Calculated properties

r²SCAN run on Ru (P63/mmc), ordered alloy with Os on 1 of 16 Ru sites, neutral Ru15Os cell of symmetry P-6m2, in tension along [0001], other stresses relaxed (remark: not checked against measurements; earlier instabilities weren't tested; the pure host has one before its peak; too small to tell from the k-mesh's error) finished: relative change in theoretical tensile strength σth vs. the pure host = -1.6 %